(CH3)3CNH2 adsorbed on the N/Ti-terminated TiN(100) surface by rev-vdW-DF2 → shortest bond from adsorbate N to surface Ti 2.33 Å, longest C-C bond length within the adsorbate 1.54 Å, C-N bond length within the adsorbate 1.50 Å